DFT results

DFT (r2SCAN) gives an ordinary Si-Si bond near the interface between SiO2 and Si(001) (model 2) (1.9 Å into the Si from interface 1, total charge 0, reaction: Si-Si + H2O → Si-OH + H-Si) (remark: one path at one site in one model; only H's modes are counted; not checked against measurements) a zero-point correction to the forward barrier (with hydrogen) of -0.170 eV, a zero-point correction to the forward barrier (with deuterium) of -0.120 eV, a zero-point correction to the reverse barrier (with hydrogen) of -0.071 eV, a zero-point correction to the reverse barrier (with deuterium) of -0.050 eV, a zero-point correction to the reaction energy (with hydrogen) of -0.098 eV and a zero-point correction to the reaction energy (with deuterium) of -0.069 eV.